Calculated properties

formula & symmetry & case & functional & maximum first-shell Tl–neighbour separation r_max [Å] & relative change in the (001) interplanar spacing [%] \\
\hline
TlGaPAs & Pmm2 & +1.5% (001) biaxial strain & PBEsol & 2.660 & -1.556 \\